formula  space group  case  method  electronic density of states near the Fermi level (within about 0.4 eV) [states/eV per atom]
MgLaRh4  F-43m  neutral Mg vacancy, 24-atom cell  PBEsol  0.990